Simulation summary

compound, symmetry, case, method, remark, result
Co, Fm-3m, "step along [010] on the (100) surface, unreconstructed, one layer high, from the vicinal (501) surface with terraces 8.7 Å wide", RPBE on rescaled PBEsol geometries, such dipoles came out smaller than the few measured ones, dipole moment per step-edge period μ_step (positive for a work function decrease) 0.121 D
In-Ga-O in the amorphous phase (In:Ga at. ratio 1:5), -, "Ga atom (bonded to 4 O; 2.54 Å from the defect) at interstitial H (charge +1; as a hydroxyl; nearest metals Ga at 2.2 Å, Ga at 2.5 Å, In at 2.6 Å, Ga at 2.8 Å and Ga at 3.0 Å)", LAK on r²SCAN geometries, such values missed their lab check; a learned potential made the glass, ⁷¹Ga quadrupole coupling C_Q (eQV_zz/h) -20.0 MHz
HF-mediated Ge–O cleavage of Ge(OH)₃-OSiH₃ in water (cluster model for the oxide of SiGe), -, "plus 4 explicit H2O, etchant conc. 1 M, proceeding associatively", ωB97M-V/SMD//B3LYP-D4, this method missed its lab check; the change with temperature is unreliable, "effective activation Gibbs energy at 80 °C (maximum rise above the lowest preceding minimum, reactants included) 50.9 kJ/mol; base-10 logarithm of the per-bond Eyring rate in s⁻¹ at 80 °C and an etchant concentration of 1 mol L⁻¹ 5.3"
titanium diboride (TiB₂), P6/mmm, "Pt impurity, chemical potentials bounded by the elemental phases or spontaneous vacancy formation, competing compounds not considered", r²SCAN, this method missed its lab check; may not be converged with the cell's size; this route is in doubt, "equilibrium activation energy Q for diffusion via Ti vacancies in the Ti-rich limit, measured from its lowest-energy site 12.09 eV; activation energy for Ti-vacancy-mediated diffusion at equilibrium under B-rich conditions, referenced to the most stable site 6.41 eV"
"nonpolar layered hexagonal Zn₀.₆₇Mg₀.₃₃O in which the layers are held flat, lithium substitutes for 4.17% of the cations and 2.08% of the oxygen sites are left empty to compensate", -, "zero pressure, one Zn₃₀Mg₁₆Li₂O₄₇ SQS", r²SCAN, the same calculation in HSE06 missed its lab check, calculated energy band gap (counting any defect levels) 1.76 eV
"otherwise clean 2×1 surface of fully strained Si₀.₅Ge₀.₅(001) on Si, in-plane strain −2.0%", -, "reaction SiH2Cl* → SiH2* + Cl* (decomposition of an adsorbed fragment; the group's Cl moves to a surface Si atom that is three or more bonds from its site, and its Si atom bonds to a surface Si atom that is two bonds from its site) at the two atoms of one dimer (Si-SiH2Cl and Si-Cl), cell cross-section 2.36 nm² parallel to the surface", rev-vdW-DF2//r²SCAN+rVV10, "not checked against measurements; a state with two lone dangling bonds may have a lower, spin-polarized form; one random arrangement of the alloy; the reference surface relaxed to a lower form", energy change of the reaction -0.29 eV
C-type scandium sesquioxide, -, "point defect Cᵢ, in the most stable geometry along its diffusion pathway", r²SCAN, a rival form or path lies close; not checked against measurements, "defect relaxation volume in charge state -2 at E_F = E_VBM 11.6 Å^3; relaxation volume for q = -2, E_F at the CBM 8.9 Å^3"
pristine MgO (100) facet, -, "surface Mg atom (bonded to 4 O, and to F of the adsorbate; 0.1 Å below the adsorbate-free surface's top heavy atom) beside reacted hexafluorobutadiene (split into C4F5 (on Mg and O) and F (on Mg)), adsorbed at an areal density of 0.71/nm²", r²SCAN ΔSCF on r²SCAN+rVV10 geometries, "its lab check passed, but had no case like this; other products may be lower", Mg 2p3/2 binding energy shift relative to the substrate peak 1.19 eV; ΔBE_initial(Mg 2p3/2) vs. substrate peak 0.91 eV; final-state contribution to the Mg 2p3/2 core-level shift relative to the substrate peak 0.28 eV
zinc-blende ZnS, F-43m, "point defect Na_Zn, charge -1, atom: Zn with 4 S at 2.28 to 2.35 Å, 3.8 Å from the defect", PBEsol ΔSCF on r²SCAN geometries, "such values missed their lab check, which had only other elements", ΔBE(Zn 2p) vs. defect-free bulk -0.43 eV
Ge3≡Ge• dangling bond near the SiO₂/Ge(001) interface, -, "d = 0.7 Å into Ge from interface 1, ε_F at E_V of Ge, vs. H₂ molecules", r²SCAN, one site in one model; not checked against measurements, ΔE_f (q = 0) from the H-terminated site 0.79 eV; ΔE_f (q = -1) from the H-terminated site 0.54 eV
the gas-phase ligand exchange PtHCl(CO)2 + BH3 → PtH2(CO)2 + BH2Cl, -, -, ωB97X-D3(BJ), -, r(Pt–Cl) of the reacting bond in the first reactant 2.29 Å; Pt–Cl Mayer bond order in the first reactant (reacting bond) 0.80; Hirshfeld partial charge on the Pt atom of the first reactant 0.22 e; length of the boron–hydrogen bond that reacts in the second reactant 1.20 Å; BO_Mayer(B–H) of the reacting bond in reactant 2 0.98; Hirshfeld atomic charge q(B) in the second reactant 0.18 e
rhombohedral LaAlO3, R-3c, "Fe on Al's site, net spin 4 μB at charge +1 and 5 μB at charge 0", HSE, -, E(+1/0) - E_VBM 0.97 eV; E_CBM - E(+1/0) 4.49 eV
the second intermediate in the aqueous cleavage of the Si-N bond of Si(SiH3)2(NH2)-NHSiH3 (a cluster model of silicon-rich nitride) by HF, -, "3 further explicit waters, etchant at 1 mol/L, associative path; at this point: adduct", B3LYP-D4/C-PCM, -, distance between the central Si and the leaving N 2.134 Å; silicon–fluorine distance in the new bond 1.766 Å; angle of the new bond relative to the bond to the leaving group 176 deg
α-Al2O3, R-3c, "F on O's site next to Hf on Al's site, charge +1, spin 1/2, about C1 symmetry, nucleus: Al with 6 O at 1.84 to 2.00 Å, 3.61 Å from the atom with the most spin", DD-PBE0 on HSE06 geometries, the isotropic part lacks core polarization, isotropic ²⁷Al HFCC 16.7 MHz; ²⁷Al anisotropic hyperfine constant b (A∥ = a + 2b) 0.96 MHz
Ga-Zn-O in the amorphous phase (Ga:Zn at. ratio 1:1), -, "O atom (bonded to 1 Ga and 2 Zn; 2.80 Å from the defect) at an O vacancy holding two H (charge 0; as two H on metals; the missing O was bonded to 1 Ga and 2 Zn; nearest metals Ga at 1.8 Å, Zn at 2.0 Å, Zn at 2.1 Å, Zn at 2.8 Å and Zn at 3.7 Å)", HSE06 on r²SCAN geometries, such values missed their lab check; a learned potential made the glass, ¹⁷O quadrupole coupling C_Q (eQV_zz/h) 5.30 MHz
the reaction Ni(CH2CHCH2)(Cp)* → Ni(CH2CHCH)(Cp)* + H* on Si-terminated NiSi2(111) precovered with 5.2 I per nm², -, 1.15 nm² cell, harmonic transition-state theory on optB88-vdW//rev-vdW-DF2, "the same calculation in rev-vdW-DF2 missed its lab check on clean surfaces' barriers; the barrier may be too high, as the path starts above the reactants' lowest state; the barrier may be too low, as DFT didn't follow the whole path; any barrier to entering the layer is left out; may be too fast, as any rise to the separated fragments isn't counted", "log10(reaction probability per collision from the gas) at 300 °C, site blocking by the layer ignored -3.0"
ZB indium monophosphide, -, "(Mg_In–P_In) defect complex, q = 0, S = 1/2, approximately C1 symmetry", PBEsol on HSE06 geometries, -, sum of In atomic spin populations 0.17 electrons; sum of Mg atomic spin populations 0.00 electrons; sum of P atomic spin populations 0.82 electrons
a single Zr adatom at an A step (with a square microfacet) of Ag(111), -, -, transition-state theory on RPBE with r²SCAN+rVV10's prefactor, "the same calculation in r2SCAN+rVV10 missed its lab check on barriers; the adatom is metastable, as it's lower once it enters or rearranges the surface; functionals disagree on its spin", rate constant k(25 °C) per path for descent of the step by hopping 0.36 s⁻¹; rate constant k(100 °C) per path for descent of the step by hopping 130 s⁻¹; rate constant k(250 °C) per path for descent of the step by hopping 100000 s⁻¹; rate constant k(400 °C) per path for descent of the step by hopping 4.3e+06 s⁻¹
the gas-phase protolysis Mo(NH2)2F4 + NH3 → Mo(NH2)3F3 + HF, -, -, r²SCAN-D4//ωB97X-D3(BJ), the same calculation in ωB97M-V missed its lab check on activation energies, 298 K activation enthalpy for the singlet channel measured from the separated-reactant asymptote 44.7 kJ/mol
"near-interfacial V_O defect with one F atom added, a-ZrO₂ on a-Al₂O₃", -, "depth in a-Al₂O₃ = 0.1 Å, relative to interface 1", HSE, one site in one model; shallow levels aren't counted; the defect moves or rebonds away from this site; includes a wider rearrangement of the stack, lowest-formation-energy charge state with the Fermi level at the valence band edge of amorphous ZrO₂ 3 e; stable charge state with the Fermi level at the conduction band minimum of a-ZrO₂ -1 e
quartz (silicon(IV) oxide), P3₂21, "(B_Si–S_O) defect complex, charge 0, spin 1/2, about C1 symmetry, nucleus: O with 1 B at 1.37 Å and 1 Si at 1.60 Å, 2.96 Å from the atom with the most spin", DD-PBE0 on HSE06 geometries, -, a_iso(¹⁷O) -4.58 MHz; anisotropic ¹⁷O hyperfine coupling constant b (A∥ = a + 2b) -3.26 MHz; nuclear quadrupole coupling constant of ¹⁷O -6.55 MHz; spin density integrated over the atom's Voronoi cell 0.020 electrons
"amorphous mixed oxide of indium, gallium and zinc in the atomic proportions 2:3:1", -, "O atom (neighbours Ga at 1.81 Å (which has 4 O), Ga at 1.85 Å (3 O), In at 2.24 Å (6 O); 3.26 Å from the defect) at an O vacancy (charge 0; the missing O was bonded to 1 In and 2 Ga; nearest metals Ga at 1.7 Å, Ga at 1.8 Å, In at 2.6 Å, In at 3.2 Å and Zn at 3.5 Å)", r²SCAN with half a core hole, such values missed their lab check; a learned potential made the glass, oxygen K-edge absorption threshold shift ΔE relative to the same atom in the absence of the defect -0.49 eV; O K-edge XAS centroid shift vs. the same atom in the defect-free structure 0.25 eV
amorphous In-Ga-Zn oxide (In:Ga:Zn = 1:1:2), -, "H atom (neighbours Ga at 1.61 Å (which has 3 O), Ga at 1.79 Å (4 O); nearest O at 2.48 and 2.49 Å) at an O vacancy with one H 3.1 Å away (charge 0; as H on metal; the missing O was bonded to 2 Ga and 1 Zn; the metals nearest to the vacant site are In at 1.9 Å, Zn at 2.2 Å, Ga at 2.7 Å, In at 3.0 Å and Ga at 3.1 Å)", LAK on r²SCAN geometries, not checked against measurements; a learned potential made the glass; it may ionize in a larger cell; this form is never the stable one in HSE06, A_iso(¹H) 4.2 MHz; ¹H HFCC (smallest-magnitude principal component) 3.1 MHz; intermediate-magnitude principal value of the ¹H hyperfine tensor 3.3 MHz; ¹H hyperfine coupling tensor principal component (largest in magnitude) 6.1 MHz
rutile cell of 16 TiO₂ formula units in which 1 Sc and 1 P occupy Ti sites, -, "most stable configuration found, relaxed to zero stress, Fmm2 symmetry", DD-PBE0 on r²SCAN+rVV10 geometries, not checked against measurements, calculated energy band gap 2.99 eV